Ba2YFe3O8 [P4/mmm], at 300 K / r²SCAN+U / frequency at 50% cumulative lattice thermal conductivity for 100 nm grains 104 cm⁻¹ / frequency at 90% cumulative lattice thermal conductivity for 100 nm grains 351 cm⁻¹
rubidium strontium phosphate (RbSrPO4) [Pnma] / DFT-HSE06 / high-frequency dielectric constant ε∞ 2.69 / n 1.64 / Δn 0.003 / below-gap reflectance 0.059 / electronic polarizability volume 8.84 Å³ per formula unit
CsKNa2Li12Si4O16 [I4/m], hole carriers / HSE06 + SOC / S at carrier concentration 1e+18 cm⁻³ and T = 900 K 816 uV/K / S at carrier concentration 1e+19 cm⁻³ and T = 900 K 618 uV/K / S at carrier concentration 1e+20 cm⁻³ and T = 900 K 420 uV/K / S at carrier concentration 1e+21 cm⁻³ and T = 900 K 223 uV/K
Ba2La2Mn4O11 [Cmmm], for T = 600 K / r²SCAN+U / frequency at which the normalised accumulated lattice thermal conductivity reaches 50% 61 cm⁻¹ / frequency at which the normalised accumulated lattice thermal conductivity reaches 90% 306 cm⁻¹